| Crystal | Space group | Case | Method | Result |
|---|---|---|---|---|
| orthorhombic Cl₃LiZn | Cmc2₁, no. 36 | - | rVV10 | atomic volume 21.8 Å³ per atom |
| monoclinic Cd₂Cs₂Po₂S | C2/m, no. 12 | Sᵢ×, 28 atoms/cell | DD-RSH-CAM | computed width of the largest electronic gap close to EF 1.738 eV; computed gap between the highest occupied and lowest unoccupied levels 1.738 eV |
| trigonal IrMg₃Y₃Zn₂ | P31m, no. 157 | Zn_Y×, 27-atom supercell, referenced to the pure elements | GGA-PBEsol | defect formation energy 1.29 eV |
| tetragonal Hf₄Rh₅Sc (110) | P4/mmm, no. 123 | 6.9 Å thick film | DFT-LDA | density of states within about 0.2 eV of the Fermi energy 0.658 states/eV per atom |